Simulation summary

Crystal & Symmetry & System & Theory & Electron affinity [eV] \\
\hline
MgCuAs & - & (112̄0)-cut slab, roughly 8 angstroms thick, using the ordered phase's crystallographic axes, outermost magnesium atoms replaced by zinc & r²SCAN & 4.33 \\
(100)-oriented Ba₂TiSe₄ surface & I4/mmm & 9.8 Å thick layer & r2SCAN+SOC & 4.01 \\
Hg2Zn3Se4Te & R3m & (010) surface, 4.2 Å film & r²SCAN & 3.81 \\
(112̄0)-oriented KLiS surface & P6₃/mmc & 4.2 Å thick layer & r²SCAN & 1.17 \\